DFT results

Calculations on ScPmSiO₅ (C2/c, monoclinic) with r2SCAN meta-GGA yield a density of 4.78 g cm⁻³ and a decomposition energy (negative if stable) of 14 meV per atom.
Calculations on NiSbAs (Cc, monoclinic) with r2SCAN meta-GGA yield a density of 6.92 g cm⁻³, a decomposition energy (negative if stable) of 142 meV per atom and a crystal binding energy relative to isolated atoms of 3.45 eV/atom.
Calculations on Co₂BaO₄ (I4₁/a, tetragonal) with r2SCAN meta-GGA yield a density of 5.68 g cm⁻³, a decomposition energy (negative if stable) of 107 meV per atom and a crystal binding energy relative to isolated atoms of 4.99 eV/atom.
With r2SCAN meta-GGA, we obtain for BaB2C4 (P-6) a density of 3.69 g cm⁻³ and a crystal binding energy relative to isolated atoms of 6.66 eV/atom.
With r2SCAN+rVV10, we obtain for BiTeS₄ (P1̄, triclinic) a density of 4.41 g cm⁻³, a decomposition energy (negative if stable) of 56 meV per atom and a crystal binding energy relative to isolated atoms of 3.03 eV/atom.
Calculations on MnF2 (R-3m) with r2SCAN+U yield a density of 3.60 g cm⁻³ and a decomposition energy (negative if stable) of 95 meV per atom. Experiment gives MnF2 (P42/mnm) a density of 3.98 g/cm³ (single crystal).
With r2SCAN+rVV10, we obtain for Ag₃KSe₂ (C2/m, monoclinic) a density of 6.15 g cm⁻³, a decomposition energy (negative if stable) of -4 meV per atom and a crystal binding energy relative to isolated atoms of 3.14 eV/atom.
Calculations on Co₃NiS₄ (R3m, rhombohedral) with r2SCAN+rVV10 yield a density of 5.14 g cm⁻³, a decomposition energy (negative if stable) of 92 meV per atom, a crystal binding energy relative to isolated atoms of 4.43 eV/atom and a total DOS at the Fermi energy of 0.38 per eV per atom.